According to DFT-r2SCAN, BeCdHg4Zn2Te8 (Cm) (at 1 GPa) has a longest Te bond length in the first coordination shell of 2.854 angstrom and a volume change of -2.199 %.